Within r2SCAN+rVV10, K3La2NdTe6 in C2/m is found to have a mean electron effective mass of 0.55 m_e.
Within r2SCAN+rVV10, C15H15N3S in P-1, No. 2 is found to have a mean electron effective mass of 2.50 m_e.
Within DFT (r2SCAN), VInMg2O6 in R3, No. 146 is found to have a mean electron effective mass of 2.80 m_e.
Within r2SCAN+rVV10, C26H28CoN6O8 in P-1, No. 2 is found to have a mean electron effective mass of 14.00 m_e.
Sn2SrSe3 in Pmc2_1, No. 26 was studied in r2SCAN+rVV10, where its mean electron effective mass equals 0.23 m_e.
In2NiSe4 in P1, No. 1 was studied in r2SCAN+rVV10, where its mean electron effective mass equals 1.40 m_e.
NpCr2Rb3Se6 in C2/m, No. 12 was studied in r2SCAN+rVV10, where its mean electron effective mass equals 2.60 m_e.
Within r2SCAN+U, Rb2Mn(SeO4)2·6H2O in P2_1/c, No. 14 is found to have a mean electron effective mass of 0.61 m_e.